DFT results

a-InGaZnO4 (low density, 5.24 g/cc), Ga atom (bonded to 4 O; 3.10 Å from the defect) at interstitial H (charge +1; as a hydroxyl; nearest metals In at 2.6 Å, In at 2.7 Å, Ga at 3.0 Å, Ga at 3.1 Å and Zn at 3.1 Å)
functional: LAK on r2SCAN geometries
remark: such values missed their lab check; a learned potential made the glass; the sign means little, as η is near 1
⁷¹Ga NMR quadrupolar coupling parameter C_Q: 23.3 MHz